Calculated properties

crystal & symmetry & theory & result \\
\hline
Ni21Al2B6 & Fm-3m & DFT-r2SCAN & Ni–B nearest-neighbor distance 2.06 Å; nearest-neighbour spacing d(Ni–Ni) 2.37 Å; Ni–Al nearest-neighbor distance 2.38 Å \\
Sc₃Ga & P6₃/mmc, No. 194 & DFT-r2SCAN & nearest-neighbour spacing d(Sc–Sc) 3.01 Å; Sc–Ga nearest-neighbor distance 3.06 Å \\
RbAlCl₄ & Pnma, No. 62 & r²SCAN+rVV10 & Al–Cl nearest-neighbor distance 2.14 Å; Rb–Cl nearest-neighbor distance 3.30 Å \\
Cs2CuI8 & P-1 & r²SCAN+rVV10 & Cu–I nearest-neighbor distance 2.58 Å; nearest-neighbour spacing d(I–I) 2.92 Å; Cs–I nearest-neighbor distance 3.82 Å \\
Y₂ScPt₄Ga₃ & P4̄m2, No. 115 & DFT-r2SCAN & Pt–Ga nearest-neighbor distance 2.46 Å; Sc–Pt nearest-neighbor distance 2.67 Å; Y–Ga nearest-neighbor distance 3.12 Å \\
In6SnBi2 & C2/m & r²SCAN+rVV10 & nearest-neighbour spacing d(In–In) 3.05 Å; In–Bi nearest-neighbor distance 3.10 Å; In–Sn nearest-neighbor distance 3.14 Å \\
LaAmI₄ & C2/c, No. 15 & r²SCAN+rVV10 & Am–I nearest-neighbor distance 3.28 Å; La–I nearest-neighbor distance 3.29 Å \\
CrRu₂Zn & P4/mmm, No. 123 & DFT-r2SCAN & Cr–Ru nearest-neighbor distance 2.54 Å; Ru–Zn nearest-neighbor distance 2.61 Å \\
SrPd2In2 & P4/nmm & DFT-r2SCAN & Pd–In nearest-neighbor distance 2.65 Å; Sr–Pd nearest-neighbor distance 3.42 Å \\
EuScSb & I4/mmm, No. 139 & r²SCAN+rVV10 & Sc–Sb nearest-neighbor distance 3.04 Å; Eu–Sb nearest-neighbor distance 3.31 Å \\
CaAu₂ & P6/mmm, No. 191 & DFT-r2SCAN & nearest-neighbour spacing d(Au–Au) 2.71 Å; Ca–Au nearest-neighbor distance 3.24 Å \\
Mo₂ZnC & R3m, No. 160 & DFT-r2SCAN & Mo–C nearest-neighbor distance 2.10 Å; Mo–Zn nearest-neighbor distance 2.78 Å \\
ScHfN₂ & P6₃/mmc, No. 194 & DFT-r2SCAN & Hf–N nearest-neighbor distance 2.22 Å; Sc–N nearest-neighbor distance 2.30 Å \\
GaGe₂Sb & I4̄2d, No. 122 & r²SCAN+rVV10 & Ga–Ge nearest-neighbor distance 2.46 Å; Ge–Sb nearest-neighbor distance 2.66 Å \\
Ti₆CoTe₂ & P6̄2m, No. 189 & DFT-r2SCAN & Ti–Co nearest-neighbor distance 2.42 Å; Ti–Te nearest-neighbor distance 2.80 Å \\
Rb₂CdMnF₆ & Fm3̄m, No. 225 & r²SCAN+U & Mn–F nearest-neighbor distance 2.11 Å; Cd–F nearest-neighbor distance 2.22 Å; Rb–F nearest-neighbor distance 3.06 Å \\